Simulation summary

Formula	Symmetry	System	experiment	Method	Remark	Ionization energy [eV]
AlBN2	R3m	(11-20) surface, 5.7 Å film	-	HSE06@PBE	-	6.20
1T-SnSSe	-	sheet, 2-layer slab	-	LDA	doubtful	6.07
TaNbO5(010) slab	P2_1/m	thickness t = 9.6 Å	-	r²SCAN	-	6.45
SiH	P-3m1	sheet, 2-layer slab	-	HSE06@PBE	-	5.52
GaSb-I(110) slab	-	thickness t = 4.3 Å	ionisation energy = 4.76 eV (single crystal, (110) face, photoelectric threshold)	LDA	-	4.98
InAl2P2As(11-20) slab	P3m1	thickness t = 8.0 Å	-	PBEsol	-	5.48
In2PAs	Pmn21	(100) surface, 4.3 Å film	-	PBE	-	5.25
AlN	-	neutral N vacancy in a sheet, 32 atoms per supercell	-	HSE06@PBE	-	3.12